Calculated properties

According to MACE-MPA-0 (machine-learned potential), triclinic In₂O₅P (space group P1̄, no. 2) has a shear modulus (Hill average) of 44.95 GPa, a Young's modulus (Hill average) of 115.1 GPa, a Poisson's ratio (Hill average) of 0.281, a longitudinal speed of sound in a polycrystal of 5.242 km/s, a transverse speed of sound in a polycrystal of 2.895 km/s and an elastic Debye temperature of 406.5 K.

According to PBE, MgGeTiSnO6 (space group R3) has a volume of 12.1 Å³ per atom.

According to PBE0@PBE, a (001)-oriented surface of orthorhombic-II zirconia (6.5 Å film) has a computed band gap of 6.26 eV. In the lab, ZrO2 (phase not stated) shows a band gap of 5.8 eV (gate oxide).

At the PBE level, the (100) surface of ZrTiSi2 (space group Pmn21) (3.7 Å film) shows a mean distance to the nearest neighbour of 2.522 Å, a distance between the film's outermost nuclei of 2.111 Å and a shortest distance between two atoms of 2.409 Å.